Simulation summary

Σ27 (115)[1-10] symmetric tilt grain boundary in fcc Ir
functional: r2SCAN
remark: not checked against measurements
work of separation, W_sep: 4.70 J/m^2

Σ13 (510)[001] symmetric tilt grain boundary in θ-CuAl2
functional: PBEsol
remark: not checked against measurements; a lower structure may exist
work of separation, W_sep: 2.43 J/m^2

the fcc Cu(001) / 7 C atoms per nm² / fcc Cu(001) junction, listed from the bottom up, close-packed rows parallel
functional: RPBE
remark: the same calculation in r2SCAN missed its lab check; an idealized interface
work of separation at the weakest cut: 1.59 J/m^2

Σ51 (551)[1-10] symmetric tilt grain boundary in rock-salt MgO
functional: HSE06
remark: not checked against measurements; a lower structure may exist
work of separation, W_sep: 2.00 J/m^2

(221) twin boundary in MnP-type NiSi
functional: PBEsol
remark: not checked against measurements; a lower structure may exist; the cut leaves faces that lie above the crystal's plain ones
work of separation, W_sep: 3.14 J/m^2

Sigma-3 (11-1)/(-1-15)[1-10] asymmetric tilt grain boundary in face-centered cubic Au
functional: PBEsol
remark: not checked against measurements; a lower structure may exist
work of separation, W_sep: 1.79 J/m^2

bcc Mo(110)/F (7.1 atoms/nm²)/bcc Mo(110) interface, listed from the bottom up, close-packed rows parallel
functional: PBEsol
remark: the same calculation in r2SCAN missed its lab check; an idealized interface
work of separation at the weakest cut: 2.57 J/m^2

Σ25 (430)[001] symmetric tilt grain boundary in CsCl-type IrAl
functional: PBEsol
remark: not checked against measurements; a lower structure may exist; may depend on the cell's size
work of separation, W_sep: 3.22 J/m^2

C11b MoSi2(110)/C11b MoSi2(110) interface containing 7.1 × 10¹⁴ B atoms/cm², listed from the bottom up, close-packed rows parallel
functional: PBEsol
remark: the same calculation in r2SCAN missed its lab check; an idealized interface; a lower structure may exist
work of separation at the weakest cut: 3.79 J/m^2

Σ51 (551)[1-10] symmetric tilt grain boundary in bcc W
functional: PBEsol
remark: not checked against measurements; may depend on the cell's size
work of separation, W_sep: 5.32 J/m^2

Sigma-3 (441)/(225)[1-10] asymmetric tilt grain boundary in face-centered cubic Ag
functional: PBEsol
remark: not checked against measurements
work of separation, W_sep: 2.10 J/m^2

the Σ15 (5-12)[11-2] symmetric tilt grain boundary in fcc Rh
functional: r2SCAN
remark: not checked against measurements
work of separation, W_sep: 3.99 J/m^2